Simulation summary

r2SCAN+rVV10 predicts that the reaction pyrrole → NC4H4* + H* (by N-H scission, opening one of the surface's Si-O bonds) on amorphous SiO$_2$ surface with an OH density of 4.1 nm⁻² (A = 1.45 nm² per cell) (remark: one patch of a glass that a learned potential made; the slab has a lower form) has a length of the H-O bond created by the reaction, measured in the product of 0.97 Å and a length of the N-Si bond created by the reaction, measured in the product of 1.73 Å.